Simulation summary

We ran DD-PBE0 on HSE06 geometries on the Cl_C–Ti_Si pair in 4H-silicon carbide (4H host, +2 charge state, spin-1/2 center at quasi-cubic C and Si sites, symmetry close to Cs) and found that its net unpaired spin on all carbon atoms combined is 0.13 electrons, its net unpaired spin on all chlorine atoms combined is 0.03 electrons, its net unpaired spin on all silicon atoms combined is 0.13 electrons and its net unpaired spin on all titanium atoms combined is 0.70 electrons.
When the C_N–N_O pair in sinoite (disilicon dinitride oxide) (q = -1, S = 1/2, approximately C1 symmetry) is calculated with hybrid DFT (HSE06), the net unpaired spin on all carbon atoms combined is 0.75 electrons, the net unpaired spin on all nitrogen atoms combined is 0.15 electrons, the net unpaired spin on all oxygen atoms combined is 0.04 electrons and the net unpaired spin on all silicon atoms combined is 0.06 electrons.
When C on Si's site next to Hf on Si's site in beta-Si3N4 (P63/m) (charge -3, spin 1/2, about C1 symmetry) is calculated with PBEsol on HSE06 geometries, the net unpaired spin on all carbon atoms combined is 0.44 electrons, the net unpaired spin on all hafnium atoms combined is 0.08 electrons, the net unpaired spin on all nitrogen atoms combined is 0.34 electrons and the net unpaired spin on all silicon atoms combined is 0.14 electrons.
We ran hybrid DFT (HSE06) on C on O's site next to interstitial Na in alpha-quartz SiO2 (P3221) (charge 0, spin 1/2, about C1 symmetry) and found that its net unpaired spin on all carbon atoms combined is 0.82 electrons, its net unpaired spin on all sodium atoms combined is 0.00 electrons, its net unpaired spin on all oxygen atoms combined is 0.13 electrons and its net unpaired spin on all silicon atoms combined is 0.05 electrons.